1. Hf₃N₈TiZr₄ (Cm), neutral missing Hf atom (v(Hf)) (site 3 of 3), cell size N_atoms = 48: r²SCAN+SOC density of states within about 0.4 eV of the Fermi level 0.293 states/eV per atom
2. IrSb (P63/mmc), Cu substituting for Ir, 1 in 24: optB86b-vdW density of states within about 0.4 eV of the Fermi level 0.482 states/eV per atom
3. Al₂NiPt₃ (C2/m), Ag at the Pt position (Ag(Pt)) (next to 6 Al, 2 Ni and 4 Pt), 1 out of 18: r²SCAN+SOC density of states within about 0.4 eV of the Fermi level 0.367 states/eV per atom
4. Ni₇Sn₈ (P2/m), neutral Sn interstitial (Snᵢ), cell size N_atoms = 30: HSE06 density of states within about 0.4 eV of the Fermi level 0.267 states/eV per atom
5. B₄Mo₂Zr (C2/m), Ta at the Mo position (Ta(Mo)), 1 out of 10: rev-vdW-DF2 density of states within about 0.4 eV of the Fermi level 0.352 states/eV per atom
6. LaPtCu4 (P-6m2), Ni substituting for Pt, 1 in 6: r2SCAN density of states within about 0.4 eV of the Fermi level 0.459 states/eV per atom
7. IrBi3O7 (Cmcm), S substituting for O (site 2 of 4), 1 in 28: r2SCAN density of states within about 0.4 eV of the Fermi level 0.339 states/eV per atom
8. CuIr₅MoW₅ (Pm), vanadium at the W position (site 5 of 5), 1 out of 10: MS0 density of states within about 0.4 eV of the Fermi level 0.609 states/eV per atom